{"compound": "Ge4SeS3", "space_group": "P-1", "system": "C at an interstitial site, an ordered alloy", "method": "HSE06 hybrid DFT", "remark": "a lower state may be missing; a further charge may be stable; this method missed its lab check", "upper limit of the stable charge-state range [e]": 2, "lowest stable charge state [e]": -2}
{"compound": "amorphous In-Ga-O with In:Ga = 1:5", "system": "Ga atom (neighbours O at 1.85, 1.86 and 1.87 Å; H at 1.55 Å; nearest metal Ga at 3.04 Å; 1.55 Å from the defect) at an O vacancy holding one H (charge +1; as H on metal; the missing O was bonded to 3 Ga; nearest metals Ga at 1.9 Å, Ga at 2.1 Å, Ga at 2.4 Å, Ga at 3.4 Å and Ga at 3.6 Å)", "method": "r2SCAN meta-GGA", "remark": "such values missed their lab check; a learned potential made the glass; includes a lasting rearrangement of the glass", "⁷¹Ga QCC (C_Q) [MHz]": -24.7, "quadrupole asymmetry parameter η": 0.76}
{"compound": "hydroxylated (-111) surface of monoclinic HfO2 with 2.3 terminal and 2.3 bridging OH groups per nm²", "system": "Cl atom (bonded to W, and to Hf of the surface; one of 3 alike) of intact adsorbed WCl6, coverage 0.76 per nm²", "method": "HSE06 ΔSCF on r2SCAN+rVV10 geometries", "remark": "not checked against measurements; at best metastable, as a reacted form is lower; a bond of the surface opens", "Cl 2p3/2 XPS chemical shift referenced to the Cl atom bonded to W in the free WCl6 molecule [eV]": -1.73}
{"compound": "In at the Σ5 symmetric tilt grain boundary on the (310) plane with [001] tilt axis in fcc Ir", "system": "one solute atom per 0.94 nm²", "method": "r2SCAN meta-GGA", "remark": "not checked against measurements", "surface segregation energy from a substitutional site in bulk Ir, solute left at its as-cleaved site (negative if bound) [eV]": -2.10}
{"compound": "N2H4* dissociation to 2 NH2* on Mo(110) pre-covered with 5.3 Cl atoms/nm²", "system": "1.12 nm² cell", "method": "rev-vdW-DF2", "remark": "this method missed its lab check on clean surfaces' barriers; the layer rearranges into a higher form than its reference, and a lower one may exist", "reaction barrier measured from the adsorbed reactant [eV]": 0.27, "reverse barrier referenced to the products adsorbed separately [eV]": 2.56, "difference in gas-referenced transition-state energy between the covered and clean surfaces (covered − clean) [eV]": 0.26}
{"compound": "atomic H adsorbed on Si-terminated tetragonal WSi2(112) precovered with 4.8 F per nm²", "system": "1.24 nm² cell", "method": "rev-vdW-DF2", "closest H(ads)–W(surf) contact [Å]": 1.75}
{"compound": "fluorinated wurtzite ZnO(10-10), with 11.9 F per nm²", "system": "ligand transfer F* + CH3COOH → CH3COO* + HF, which hands CH3COO to a top Zn atom (originally bonded to 4 F and 1 O), 1.34 nm² cell", "method": "transition-state theory on r2SCAN+rVV10", "remark": "this method missed its lab check on barriers; a lower path may exist; the products lie above the transition state; the surface is metastable, as it has a lower form", "log10 of the rate coefficient in s⁻¹ for crossing the activation barrier from the adsorbed state, 150 °C": 6.1, "log10 of the rate coefficient in s⁻¹ for crossing the activation barrier from the adsorbed state, 250 °C": 7.4, "log10 of the rate coefficient in s⁻¹ for crossing the activation barrier from the adsorbed state, 350 °C": 8.3}
{"compound": "I in place of one Ti atom 4.2 Å below the TiN(100) surface", "method": "RPBE on rescaled rev-vdW-DF2 geometries", "remark": "the same calculation in rev-vdW-DF2 missed its lab check on pure metals", "I_Ti defect formation energy with chemical potentials fixed by gas-phase HI minus ½ H2 for I and the elemental solid for Ti [eV]": 11.58}
{"compound": "V_In defect in the vicinity of the interface between Al2O3 and the As-terminated (001) surface of In0.5Ga0.5As", "system": "8.4 Å into the In0.5Ga0.5As from interface 2, the lower As-terminated (001) face of In0.5Ga0.5As against Al2O3, at a site bonded to 4 As, Fermi level at the VBM of In0.5Ga0.5As, against tetragonal In", "method": "HSE06 hybrid DFT", "remark": "one site in one model; the defect moves or rebonds away from this site; not converged with the cell's size; a hybrid's energy for a metal is a doubtful reference; not checked against measurements", "E_f (q = +1) [eV]": 2.86}
{"compound": "amorphous Ga-Zn-O with Ga:Zn = 1:2", "system": "O atom (bonded to 3 Zn; to 4 Zn without the defect; 2.43 Å from the defect) at interstitial H (charge -1; as H on metal; nearest metals Zn at 1.6 Å, Zn at 1.7 Å, Ga at 2.5 Å, Zn at 2.9 Å and Zn at 2.9 Å)", "method": "r2SCAN meta-GGA", "remark": "not checked against measurements; a learned potential made the glass; usually not the lowest form at this charge; includes a lasting rearrangement of the glass; without the cell's charged background, about 0.2 eV higher per unit of positive charge; with the core hole its sign may differ", "initial-state contribution to the O 1s binding energy shift from the average over O atoms in the defect-free film [eV]": -0.50, "initial-state contribution to the O 1s binding energy shift, referenced to the same atom with no defect present [eV]": -0.58}
{"compound": "zinc-blende AlAs", "space_group": "F-43m", "system": "C on As's site next to O on As's site, charge 0, atom: C with 4 Al at 1.94 to 2.03 Å, part of the defect", "method": "PBEsol ΔSCF on r2SCAN geometries", "remark": "such values missed their lab check; one k-point can split like atoms by about 0.3 eV", "C 1s binding energy minus that of carbon substituting for arsenic in charge state -1 [eV]": 0.41}
{"compound": "HfZrO4 (HZO)", "space_group": "Pc", "system": "Ga–La defect pair (Ga_Hf–La_Zr), polar orthorhombic phase, Hf and Zr in alternate (001) planes, charge -1, spin 1/2, about C1 symmetry, nucleus: La with 8 O at 2.32 to 2.78 Å, part of the defect, 4.43 Å from the atom with the most spin", "method": "DD-PBE0 on HSE06 geometries", "remark": "this charge is never the stable one", "integrated spin magnetization in the atom's Voronoi volume [electrons]": 0.016}
{"compound": "single Bi adatom at a close-packed step on the Nb(110) surface", "method": "transition-state theory on PBEsol", "remark": "the same calculation in r2SCAN+rVV10 missed its lab check on barriers", "rate constant k(25 °C) per path for terrace hops [s⁻¹]": 1.9e+07, "rate constant k(100 °C) per path for terrace hops [s⁻¹]": 1.7e+08, "rate constant k(250 °C) per path for terrace hops [s⁻¹]": 2.2e+09, "rate constant k(400 °C) per path for terrace hops [s⁻¹]": 8.8e+09}
{"compound": "an O vacancy near the interface of orthorhombic HfO2(100) on amorphous SiO2", "system": "0.6 Å into the amorphous SiO2 from interface 1, at a site bonded to 1 Hf + 1 Si", "method": "HSE06 hybrid DFT", "remark": "one site in one model; a metastable level; this method missed its lab check; includes rebonding", "vertical charge transition level (+1 → +2, at the charge-+1 geometry) above the valence band edge of orthorhombic HfO2 [eV]": 0.75, "reorganization energy in the final charge state, q = +1 → +2 [eV]": 3.38, "total mass-weighted displacement, +2/+1 [amu^½ Å]": 13.9}
{"compound": "clean Pt(111)", "system": "O atom (in C5MoO5; bonded to C; O-C 1.16 Å; one of 3 alike) of reacted Mo(CO)6 (split into C5MoO5 (on Pt) and CO (on Pt)), coverage 0.94 per nm²", "method": "PBEsol ΔSCF on r2SCAN+rVV10 geometries", "remark": "not checked against measurements; other products may be lower", "O 1s XPS chemical shift (work function of the adsorbate-free surface added) from O bound to C in gas-phase molybdenum hexacarbonyl [eV]": -2.90}
{"compound": "ZrSiO4", "space_group": "I41/amd", "system": "interstitial Ru, in the lowest form on its migration path", "method": "HSE06 hybrid DFT", "remark": "a rival form or path lies close; not checked against measurements", "V_rel (q = +1, EF = VBM) [Å3]": 9.3, "relaxation volume in charge state +1 with the Fermi level at the conduction band minimum [Å3]": 13.7}
{"compound": "Ru(Me-amd)2(CO)2 adsorbed on Ru(10-15) precovered with 5.9 Al per nm²", "system": "1.69 nm² cell, Me-amd: N,N'-dimethylacetamidinate", "method": "optB88-vdW//rev-vdW-DF2", "remark": "the same calculation in rev-vdW-DF2 missed its lab check on clean surfaces; an adsorbed state may be short-lived; the clean surface was searched harder than the layer; it binds differently on the clean surface", "ΔE_ads relative to the clean surface (positive = weaker adsorption) [eV]": 1.29}
{"compound": "amorphous In-Zn-O with In:Zn = 1:5", "system": "Zn atom (bonded to 4 O; 3.12 Å from the defect) at interstitial H (charge -1; as a hydroxyl; nearest metals Zn at 2.4 Å, Zn at 2.4 Å, Zn at 2.5 Å, Zn at 2.6 Å and Zn at 2.6 Å)", "method": "LAK on r2SCAN geometries", "remark": "such values missed their lab check; a learned potential made the glass; it may ionize in a larger cell; metals trap two of the electrons, and in HSE06 such forms are almost never as stable as charge +1; includes a lasting rearrangement of the glass", "zinc-67 quadrupolar coupling C_Q [MHz]": -13.4}
{"compound": "Si(100)-(2×1), with one OH and one H on each dimer, and every OH on the same side of the row", "system": "reaction O-H* + Zr(NMe2)4 → O-Zr(NMe2)3* + HNMe2 (first ligand exchange), 1.18 nm² cell", "method": "HSE06-D3(BJ)//r2SCAN+rVV10 with a ωB97M-V cluster correction", "remark": "r2SCAN+rVV10 missed its lab check on barriers; no saddle was found; other bonds change too; the barrier from the intact adsorbed state is unknown", "effective activation barrier E_eff (maximum height of any state above any preceding state, desorption included) [eV]": 1.24}
{"compound": "an O vacancy near the interface of SiO2 on Si(001) (model 3)", "system": "0.9 Å into the Si from interface 1, total charge 0, reaction: Si-Si + H2 → Si-H + H-Si", "method": "r2SCAN + harmonic transition-state theory", "remark": "one path at one site in one model; only H's modes are counted; no tunnelling; not checked against measurements", "kH/kD for the forward reaction at 125 °C": 2.2, "kH/kD for the forward reaction at 400 °C": 2.0, "KIE (kH/kD) of the reverse reaction at 125 °C": 2.1, "KIE (kH/kD) of the reverse reaction at 400 °C": 1.7}
{"compound": "gaseous GeF3Cl", "system": "name: chlorotrifluorogermane", "method": "binary-encounter-Bethe (BEB) theory on G0W0 levels//ωB97X-D3(BJ)", "remark": "this method missed its lab check", "maximum of the total ionization cross section σ_ion(E) for electron collisions [Å²]": 8.71}
{"compound": "Mo3Al", "space_group": "Pm-3n", "system": "dissolved Ca, rich limits set by the pure elements or spontaneous vacancies, ignoring other compounds", "method": "r2SCAN meta-GGA", "remark": "this method missed its lab check; this route is in doubt", "equilibrium activation energy Q for diffusion via Mo vacancies in the Mo-rich limit, measured from its lowest-energy site [eV]": 6.07, "equilibrium Ea for Mo-vacancy-assisted diffusion from the ground-state site, Al-rich [eV]": 5.72}
{"compound": "dehydrated a-SiO2 (strained, exposed Si sites, 1.4 free OH nm⁻²)", "system": "surface Si atom (bonded to 4 O, and to Mo of the adsorbate; 1.4 Å below the adsorbate-free surface's top heavy atom) beside intact adsorbed Mo(C6H6)2, coverage 0.69 per nm²", "method": "HSE06 ΔSCF on r2SCAN+rVV10 geometries", "remark": "its lab check passed, but had no case like this; one small patch, and a learned potential made the glass; the surface is metastable, as it has a lower form", "Si 2p3/2 binding energy (referenced to the vacuum level of the adsorbate-free surface, calibrated to one measured line) [eV]": 108.26, "silicon 2p3/2 core-electron binding energy shift (ΔCEBE) from the same level in the substrate [eV]": -0.59}
{"compound": "hexagonal La2O3(0001) with no adsorbed species", "system": "ligand transfer O* + SOCl2 → O-SOCl* + Cl*, which hands Cl to a top La atom (originally bonded to 6 O), 1.20 nm² cell", "method": "r2SCAN+rVV10", "remark": "not checked against measurements", "E_ads before reaction (negative = bound) [eV]": -0.99, "energy change from the separated reactants to the product [eV]": -2.46}
{"compound": "amorphous indium gallium zinc oxide with an atomic ratio of In:Ga:Zn = 5:1:3", "system": "O atom (bonded to 4 In; 3.85 Å from the defect) at interstitial H (charge +1; as a hydroxyl; nearest metals In at 2.5 Å, In at 2.6 Å, Zn at 2.6 Å, In at 2.7 Å and Zn at 2.7 Å)", "method": "LAK on r2SCAN geometries", "remark": "such values missed their lab check; a learned potential made the glass", "¹⁷O quadrupole coupling constant (C_Q) [MHz]": 1.79}
{"compound": "hydroxylated α-Al2O3(0001), with 15.3 bridging OH per nm²", "system": "reaction O-H* + (O)2GaEt* → (O)3Ga* + C2H6 (later ligand exchange; following O-H* + GaEt3 → O-GaEt2* + C2H6 and then O-H* + O-GaEt2* → (O)2GaEt* + C2H6; the grafted Ga is bonded to two O and one OH of the surface), 1.37 nm² cell", "method": "r2SCAN+rVV10", "computed gap between the highest occupied and lowest unoccupied levels of the unreacted thin slab (surface states included) [eV]": 4.81, "computed electronic gap of the thin slab model with its surface states in the TS structure [eV]": 5.00, "computed thin-slab band gap including surface states after the reaction and removal of any gaseous product [eV]": 5.09}
{"compound": "luzonite Ga3AlAs4", "space_group": "P-43m", "system": "Rh on Al's site, an ordered alloy, with the pure elements as reservoirs", "method": "r2SCAN with HSE06 band edges", "remark": "not checked against measurements", "formation energy (EF = Eg/2) [eV]": 2.28, "thermodynamically stable charge state at EF = E_VBM + Eg/2 [e]": -1}
{"compound": "β-Si3N4(0001) terminated with 6.0 NH2/nm² and 6.0 NH/nm²", "system": "etch step (*N)2SiF2 + Cl2(g) → (*N)SiClF2 + *NCl (Cl2 breaking the Si-N back bond; once the site has reacted with 1 HF; the site also has a dative bond to *NH2), 1.50 nm² cell", "method": "RPBE//r2SCAN+rVV10", "remark": "r2SCAN+rVV10 missed its lab check on barriers; a higher saddle may lie on the way; a lower path may exist", "energy barrier from the adsorbed state [eV]": 1.89, "transition-state energy relative to the separated reactants [eV]": 1.96}
{"compound": "gaseous ZrMe", "system": "name: methylzirconium", "method": "binary-encounter-Bethe (BEB) theory on G0W0 levels//ωB97X-D3(BJ)", "remark": "not checked against measurements; a ground state's spin is unsure", "ionization rate constant Kiz for Maxwellian electrons at Te = 2 eV [m³/s]": 3.1e-15, "ionization rate constant Kiz for Maxwellian electrons at Te = 3 eV [m³/s]": 1.2e-14, "ionization rate constant Kiz for Maxwellian electrons at Te = 5 eV [m³/s]": 4.1e-14, "ionization rate constant Kiz for Maxwellian electrons at Te = 10 eV [m³/s]": 1.3e-13}
{"compound": "GaN (gallium(III) nitride)", "space_group": "P6_3mc", "system": "Zn on Ga's site at the threading screw (c-type) dislocation, Burgers vector [0001], line along [0001], lowest core structure found, one defect per 10.4 Å of line", "method": "r2SCAN meta-GGA", "nearest-neighbor distance of Zn in bulk, q = -1 [Å]": 2.02, "Lowdin charge of Zn, bulk defect in charge state -1 [e]": 1.50}
{"compound": "oxidation of a model Si(100) site by H2SO5 in water (Si-Si bond of SiH(OH)-Si, edge of a Si10 cage with H caps)", "system": "3 further explicit waters, etchant at 1 mol/L, its parts already together, multistep oxidation", "method": "r2SCAN-D4/SMD//B3LYP-D4", "remark": "this method missed its lab check", "Gibbs free energy of activation ΔG‡ at 25 °C for the greatest climb from the reactants or any previously reached minimum [kJ mol⁻¹]": 74.4, "log10 of the per-bond transition state theory rate in s⁻¹ at 25 °C with 1 M preformed etchant complex": -0.2}
{"compound": "GeH3-SiH3 cluster model of SiGe at the second transition state of germanium–silicon bond scission by NH2O⁻ in aqueous medium", "system": "3 further explicit waters, etchant at 1 mol/L, direct path with no adduct; at this point: H transfer", "method": "ωB97M-V/SMD//B3LYP-D4", "IAO charge on the central Ge atom [e]": 0.81, "leaving Si atom charge (IAO) [e]": 0.06}